[r2SCAN+rVV10] polar orthorhombic (Pca21) HfO2 with Ca on 3.12% of the cation sites and compensating vacancies on 1.56% of the O sites, (111) film at -3% biaxial strain, one quasi-random Hf31CaO63 cell: average Z*_Born(Ca) = 2.58 e, average Z*_Born(Hf) = 5.17 e, average Z*_Born(O) = -2.59 e
[r2SCAN+rVV10] tetragonal (P42/nmc) phase of HfO2 doped with Ca on 6.25% of cation sites, with 3.12% of the O sites vacant for charge compensation, clamped to the polar phase's (111) plane at -2% biaxial strain, in its own lowest orientation, one quasi-random Hf30Ca2O62 cell (remark: the tetragonal cell is distorted, and is tetragonal only on average): average Z*_Born(Ca) = 2.54 e, average Z*_Born(Hf) = 5.16 e, average Z*_Born(O) = -2.58 e
[r2SCAN+rVV10] tetragonal (P42/nmc) phase of Hf0.5Zr0.5O2 doped with Ca on 3.12% of cation sites, with 1.56% of the O sites vacant for charge compensation, clamped to the polar phase's (111) plane at -2% biaxial strain, in its own lowest orientation, one quasi-random Zr16Hf15CaO63 cell (remark: the tetragonal cell is distorted, and is tetragonal only on average): average Z*_Born(Ca) = 2.53 e, average Z*_Born(Hf) = 5.22 e, average Z*_Born(Zr) = 5.36 e, average Z*_Born(O) = -2.64 e